Calculations on the perovskite compound SrTiO$_3$ (P-1 film in (111) orientation, strained -2% along both in-plane directions) with r²SCAN+rVV10 (remark: not checked against measurements) yield an effective co-ordination number of titanium of 6, a maximum Ti displacement from the ideal position of 0.00 Å and a maximum O displacement from the ideal position of 0.18 Å.
Calculations on the Ruddlesden-Popper phase Ba$_2$TiO$_4$ (I4/mmm film in (001) orientation, strained -2% along both in-plane directions) with r²SCAN+rVV10 (remark: not checked against measurements) yield an effective co-ordination number of titanium of 6, a maximum Ti displacement from the ideal position of 0.00 Å and a maximum O displacement from the ideal position of 0.09 Å.
With r²SCAN+rVV10, we obtain for the perovskite compound CaTiO$_3$ ((001)-oriented Pm film, misfit strain u$_m$ = -1%) (remark: not checked against measurements) an effective co-ordination number of titanium of 6, a maximum Ti displacement from the ideal position of 0.05 Å and a maximum O displacement from the ideal position of 0.46 Å.
With r²SCAN+rVV10, we obtain for perovskite BaTiO3 with 1 Ga for Ti and 1 Nb for Ti in 8 formula units (lowest arrangement found, stress-free, space group Cm) (remark: not checked against measurements) an effective co-ordination number of titanium of 5.3, a maximum Ti displacement from the ideal position of 0.18 Å, a mean distance between niobium and its coordinating neighbours of 1.993 Å, a shortest Nb–ligand distance of 1.969 Å, an effective co-ordination number of niobium of 6 and a maximum Nb displacement from the ideal position of 0.05 Å.